When the (111) surface of tetragonal barium indium oxide (Ba11In6O3) in I4/mcm, no. 140 is calculated with r²SCAN, the specific surface energy is 0.58 J m⁻².
When the (11-21) surface of hexagonal ordered Cd0.2Zn0.8S in P63mc, no. 186 is calculated with r²SCAN (remark: may be polar), the specific surface energy is 0.51 J m⁻².
When CoNi7Si8 in Pm is calculated with r²SCAN, the cell volume per atom is 11.8 Å³ per atom.
We ran r²SCAN on the (001) surface of tetragonal intermetallic Ti3Pd7 in P4/mmm, no. 123 and found that its vacuum work function is 4.66 eV.
When triclinic ordered Hf0.875Zr0.125O2 in P-1, no. 2 is calculated with r2SCAN+rVV10, the calculated electronic band gap is 4.50 eV.
When the (20-1) surface of Ni8GeSi7 in P-1 (no spin) is calculated with r²SCAN, the specific surface energy is 1.90 J m⁻².
We ran optB86b-vdW on orthorhombic SiTe in Cmcm, no. 63 and found that its crystal density is 4.49 g/cm^3, its E_hull (compound itself excluded from the hull) is 56 meV per atom and its electronic DOS g(E_F) is 0.19 per eV per atom.
We ran r²SCAN on Ti3Co4Ga in R-3m and found that its crystal density is 7.28 g/cm^3, its E_hull (compound itself excluded from the hull) is -5 meV per atom, its cohesive energy (E_coh) is 4.94 eV atom⁻¹ and its electronic DOS g(E_F) is 0.28 per eV per atom.
When CaCu5-type GdFe5 in P6/mmm is calculated with r²SCAN, the net magnetic moment μ is 0.85 μB/atom. Experimentally, it has a saturation moment per atom of 0.833 μB (hexagonal).
We ran r2SCAN, against HSE06's band edges on interstitial Be in wurtzite CdTe in P63mc and found that its E_C − E_D is 0.15 eV and its ionization energy of the deepest defect level, measured from the nearer band edge is 0.15 eV.
When HfTe3 in P21/m is calculated with vdW-DF-cx, the net magnetic moment μ is 0.00 μB/atom.
When monoclinic Al48SnGe11O96 in C2/m, no. 12 is calculated with r²SCAN, the calculated electronic band gap is 4.76 eV.